DFT results

| formula | case | functional | remark | result |
|---|---|---|---|---|
| adsorbed layer of OH on Si-terminated CoSi2(111) | 1.12 nm² cell | r2SCAN+rVV10//rev-vdW-DF2 | not checked against measurements | mean formation energy per adsorbate (0.9 per nm², against H2O(g) and H2(g)) -0.83 eV |
| noncrystalline SiO2 having OH at an areal density of 4.1 per nm², plus the surface species produced by O-H* + Ru(PhEt)(Et-chd) → O-Ru(PhEt)(Et-chd·H)* | H2 adsorbed, 1.45 nm² cell | transition-state theory on rev-vdW-DF2//r2SCAN+rVV10 | not checked against measurements; one patch of a glass that a learned potential made; the precursor's own reaction is doubtful; the slab has a lower form | log10 of the rate constant of molecular desorption in s⁻¹ (450 °C) 13.2 |
| SiOₓ (amorphous, x = 1.75, cell formula Si40O70) | reaction Si-O + H2O → Si-OH + H-O of one molecule with one Si-O bond, at one 1.63 Å bond picked for a low transition state, with the attacked Si bonded to 4 O, and the leaving O to 2 Si at an angle of 137° to the bond | PBE0-D3(BJ) on r2SCAN+rVV10 geometries | barely checked against measurements; the glass is a bond-switching model; probably about 0.2 eV too low, to judge by coupled cluster on molecules | transition-state energy (relative to the free gas and the empty glass) 0.40 eV; activation barrier (from the molecule's lowest state beside the bond) 0.84 eV |
| alpha-arsenic telluride | substitutional Sb on the As site, on the 4i site with 3 Te neighbours at a mean 2.67 Å | HSE06 | - | distance from the Sb atom to its nearest neighbour, Te (charge 0) 2.78 Å; displacement of the Sb atom from the lattice site (charge 0) 0.22 Å |
| a 2-atom Pd cluster on TiN(111), with a full layer of NH in the places of the next N | lowest form found, unreacted with the surface | PBEsol | the same calculation in r2SCAN+rVV10 missed its lab check; an idealized termination; the flat form isn't level | binding energy per atom against isolated adatoms (positive if bound) 0.29 eV; energy to detach one atom as an isolated adatom 0.59 eV; energy per atom relative to the bulk metal 2.57 eV; binding energy per atom against free atoms (positive if bound) 1.87 eV |
| surface reaction CCHC(ads) → CHC(ads) + C(ads) on the Si/Ti-terminated (131) face of C54-TiSi2 (lattice parameters a < b < c) | - | harmonic transition-state theory on optB88-vdW//rev-vdW-DF2 | the same calculation in rev-vdW-DF2 missed its lab check on barriers; the barrier may be too low, as DFT didn't follow the whole path | log10 of the forward rate constant in s⁻¹ (200 °C) -1.6; log10 of the forward rate constant in s⁻¹ (300 °C) 1.1; log10 of the forward rate constant in s⁻¹ (400 °C) 2.9 |
| initially clean diamond(100)-(2×1) with symmetric dimers after adsorption of 4.0 F atoms per nm² | reaction F(g) → F(surface), 1.01 nm² cell | rev-vdW-DF2//r2SCAN+rVV10 | r2SCAN+rVV10 missed its lab check on metals; r2SCAN+rVV10's magnetism here may be an artefact | mean reaction energy (from zero up to this coverage) -4.95 eV |
| a-In-Ga-O (cation ratio In:Ga = 2:1) | O atom (bonded to 2 In and 1 Ga at 1.84 to 2.28 Å), defect-free, quenched sample 1 | LAK on r2SCAN geometries | such values missed their lab check; a learned potential made the glass | quadrupole coupling C_Q of ¹⁷O 3.75 MHz |